Task: estimate the HSE result for the C–H complex (C_Al–H_i) in α-Al2O3 (ground-state structure at each charge state q) (remark: depends on the cell's size; not checked against measurements).
Answer: relaxation volume (charge +2, Fermi level at the valence band top) 7.4 Å³, relaxation volume (charge +2, Fermi level at the conduction band bottom) 23.8 Å³, slope of the formation energy with tensile biaxial strain in the (001) plane (charge +2, Fermi level at the valence band top) 171 meV/%, slope of the formation energy with tensile strain under uniaxial stress along [100] (charge +2, Fermi level at the valence band top, minimum over orientations) 41 meV/% and slope of the formation energy with tensile strain under uniaxial stress along [100] (charge +2, Fermi level at the valence band top, maximum over orientations) 76 meV/%

Q: What does r²SCAN give for the Nb–vacancy complex (NbTa–VTa) in rock salt TaC (Fm-3m, cubic) (in the lowest-lying minimum on its diffusion path) (remark: a rival form or path lies close; not checked against measurements)?
A: The relaxation volume is -2.0 Å³.

Task: estimate the DD-r2SCAN result for Al on Si's site next to interstitial K in alpha-quartz SiO2 (P3221) (in its lowest form at each charge) (remark: depends on the cell's size; not checked against measurements).
Answer: relaxation volume (charge 0) 45.5 Å³, slope of the formation energy with tensile biaxial strain in the (001) plane (charge 0) -213 meV/%, slope of the formation energy with tensile strain under uniaxial stress along [100] (charge 0, minimum over orientations) -126 meV/% and slope of the formation energy with tensile strain under uniaxial stress along [100] (charge 0, maximum over orientations) -66 meV/%

Task: estimate the DD-r2SCAN result for the Ti–H complex (Ti_Hf–H_i) in HfSiO4 (I41/amd, tetragonal) (ground-state structure at each charge state q) (remark: not checked against measurements).
Answer: relaxation volume (charge 0) 0.3 Å³

Q: What does DD-r2SCAN give for the Y–vacancy complex (YLa–VO) in hexagonal La2O3 (P-3m1, trigonal) (ground-state structure at each charge state q) (remark: not checked against measurements)?
A: The relaxation volume (charge +2, Fermi level at the valence band top) is -3.2 Å³, the relaxation volume (charge +2, Fermi level at the conduction band bottom) is -2.3 Å³, the slope of the formation energy with tensile biaxial strain in the (001) plane (charge +2, Fermi level at the valence band top) is 132 meV/% and the slope of the formation energy with tensile strain under uniaxial stress along [100] (charge +2, Fermi level at the valence band top) is 25 meV/%.

Q: What does DD-r2SCAN give for the N–vacancy complex (NO–VO) in C-type Sc2O3 (ground-state structure at each charge state q) (remark: not checked against measurements)?
A: The relaxation volume (charge -1, Fermi level at the valence band top) is 3.3 Å³, the relaxation volume (charge -1, Fermi level at the conduction band bottom) is 2.0 Å³, the slope of the formation energy with tensile biaxial strain in the (001) plane (charge -1, Fermi level at the valence band top, minimum over orientations) is -55 meV/%, the slope of the formation energy with tensile biaxial strain in the (001) plane (charge -1, Fermi level at the valence band top, maximum over orientations) is -33 meV/%, the slope of the formation energy with tensile strain under uniaxial stress along [110] (charge -1, Fermi level at the valence band top, minimum over orientations) is -30 meV/% and the slope of the formation energy with tensile strain under uniaxial stress along [110] (charge -1, Fermi level at the valence band top, maximum over orientations) is -8 meV/%.

Task: estimate the HSE result for the Te–Zn complex (TeP–ZnGa) in cubic GaP (ground-state structure at each charge state q) (remark: not checked against measurements).
Answer: relaxation volume (charge 0) 14.4 Å³, slope of the formation energy with tensile biaxial strain in the (001) plane (charge 0) -90 meV/%, slope of the formation energy with tensile strain under uniaxial stress along [110] (charge 0, minimum over orientations) -47 meV/% and slope of the formation energy with tensile strain under uniaxial stress along [110] (charge 0, maximum over orientations) -41 meV/%

Q: What does r²SCAN give for Rh on Ga's site in zinc-blende GaAs (F-43m) (in its lowest form at each charge)?
A: The relaxation volume (charge +1, Fermi level at the valence band top) is -2.1 Å³, the relaxation volume (charge +1, Fermi level at the conduction band bottom) is 15.6 Å³, the slope of the formation energy with tensile biaxial strain in the (001) plane (charge +1, Fermi level at the valence band top, minimum over orientations) is -22 meV/%, the slope of the formation energy with tensile biaxial strain in the (001) plane (charge +1, Fermi level at the valence band top, maximum over orientations) is 28 meV/%, the slope of the formation energy with tensile strain under uniaxial stress along [110] (charge +1, Fermi level at the valence band top, minimum over orientations) is -45 meV/% and the slope of the formation energy with tensile strain under uniaxial stress along [110] (charge +1, Fermi level at the valence band top, maximum over orientations) is 24 meV/%.

Q: What does DD-r2SCAN give for the Ca–O complex (CaAl–ON) in 2H-AlN (ground-state structure at each charge state q) (remark: not checked against measurements)?
A: The relaxation volume (charge +1, Fermi level at the valence band top) is 10.3 Å³, the relaxation volume (charge +1, Fermi level at the conduction band bottom) is 17.3 Å³, the slope of the formation energy with tensile biaxial strain in the (001) plane (charge +1, Fermi level at the valence band top) is -159 meV/%, the slope of the formation energy with tensile strain under uniaxial stress along [100] (charge +1, Fermi level at the valence band top, minimum over orientations) is -71 meV/% and the slope of the formation energy with tensile strain under uniaxial stress along [100] (charge +1, Fermi level at the valence band top, maximum over orientations) is -32 meV/%.

Task: estimate the r²SCAN result for the N–S complex (NC–SC) in 4H-SiC (ground-state structure at each charge state q) (remark: not checked against measurements).
Answer: relaxation volume (charge 0) 9.8 Å³, slope of the formation energy with tensile biaxial strain in the (001) plane (charge 0) -311 meV/%, slope of the formation energy with tensile strain under uniaxial stress along [100] (charge 0, minimum over orientations) -149 meV/% and slope of the formation energy with tensile strain under uniaxial stress along [100] (charge 0, maximum over orientations) -77 meV/%

Q: What does r²SCAN give for the In–Mg complex (InHf–MgHf) in monoclinic HfO2 (P21/c, monoclinic) (ground-state structure at each charge state q) (remark: not checked against measurements)?
A: The relaxation volume (charge -1, Fermi level at the valence band top) is 3.9 Å³, the relaxation volume (charge -1, Fermi level at the conduction band bottom) is 3.0 Å³, the slope of the formation energy with tensile biaxial strain in the (001) plane (charge -1, Fermi level at the valence band top) is -61 meV/% and the slope of the formation energy with tensile strain under uniaxial stress along [100] (charge -1, Fermi level at the valence band top) is -92 meV/%.

Q: What does HSE give for interstitial Co in Si2N2O (Cmc21) (in the lowest form on its migration path) (remark: a rival form or path lies close; not checked against measurements)?
A: The relaxation volume (charge 0) is -3.5 Å³.

Q: What does HSE give for Sr on Hf's site next to Ta on Hf's site in HfZrO4 (Pc) (an ordered alloy, in its lowest form at each charge) (remark: the spin is unsure; the pair may not be bound; not checked against measurements)?
A: The relaxation volume (charge -3, Fermi level at the valence band top) is 15.7 Å³, the relaxation volume (charge -3, Fermi level at the conduction band bottom) is 10.5 Å³, the slope of the formation energy with tensile biaxial strain in the (001) plane (charge -3, Fermi level at the valence band top) is -194 meV/% and the slope of the formation energy with tensile strain under uniaxial stress along [100] (charge -3, Fermi level at the valence band top) is -14 meV/%.

Task: estimate the r²SCAN result for the Au–vacancy pair (AuSi–VSi) in diamond cubic Si (Fd-3m, cubic) (ground-state structure at each charge state q).
Answer: relaxation volume (charge -1, Fermi level at the valence band top) -31.8 Å³, relaxation volume (charge -1, Fermi level at the conduction band bottom) -29.0 Å³, slope of the formation energy with tensile biaxial strain in the (001) plane (charge -1, Fermi level at the valence band top) 243 meV/%, slope of the formation energy with tensile strain under uniaxial stress along [110] (charge -1, Fermi level at the valence band top, minimum over orientations) 51 meV/% and slope of the formation energy with tensile strain under uniaxial stress along [110] (charge -1, Fermi level at the valence band top, maximum over orientations) 177 meV/%

Q: What does DD-r2SCAN give for an Au-for-Ga substitution (AuGa) in CuAu-I ordered InGaAs2 (P-4m2, tetragonal) (alloy with ordered site occupancies, energetically preferred defect structure taken separately for each charge) (remark: the spin is unsure; not checked against measurements)?
A: The relaxation volume (charge 0) is 2.7 Å³, the slope of the formation energy with tensile biaxial strain in the (001) plane (charge 0) is -131 meV/% and the slope of the formation energy with tensile strain under uniaxial stress along [100] of the tetragonal cell (charge 0) is -65 meV/%.

Q: What does r²SCAN give for oxygen trapped by the zirconium vacancy in ZrC (Fm-3m, cubic) (O with 5 Zr in its coordination shell, host C pushed out of the lattice sites) (remark: rough, from a coarse k-mesh)?
A: The relaxation volume is 1.3 Å³.

Task: estimate the r²SCAN result for Cl at a vacancy of Cu near Cu on Al's site in Cu2Al3 (P-3m1, trigonal) (replacing one 1a Al atom).
Answer: relaxation volume (180-site supercell) 13.7 Å³ and distance from the defect atom to the nearest Al atom 2.18 Å

Task: estimate the r²SCAN result for B on Ge's site next to Sb on Ge's site in diamond-cubic Ge (Fd-3m) (in its lowest form at each charge).
Answer: relaxation volume (charge 0) -10.6 Å³, slope of the formation energy with tensile biaxial strain in the (001) plane (charge 0) 62 meV/%, slope of the formation energy with tensile strain under uniaxial stress along [110] (charge 0, minimum over orientations) 26 meV/% and slope of the formation energy with tensile strain under uniaxial stress along [110] (charge 0, maximum over orientations) 34 meV/%